Hf3In4 (space group P4/mbm) by r2SCAN => Fermi speed 2.39 10⁵ m/s
B2 ScCd (space group Pm-3m) by r2SCAN => Fermi speed 4.51 10⁵ m/s